When the reaction HfCp(NMe2)3 → C11H22HfN3* + H* (by C-H scission; HfCp(NMe2)3 = (cyclopentadienyl)tris(dimethylamido)hafnium) at a full inhibitor layer of trimethoxy(propyl)silane (bound by Si(nPr)(OMe)3 → SiC6H15O3* + ½ H2; 1.9 per nm²) on bare (0001) face of ruthenium (1.57 nm² cell) is calculated with optB88-vdW//r²SCAN+rVV10 (remark: not checked against measurements; the inhibitors move aside, over an unknown barrier), the ΔE_rxn (separated reactants → adsorbed products) is 0.51 eV.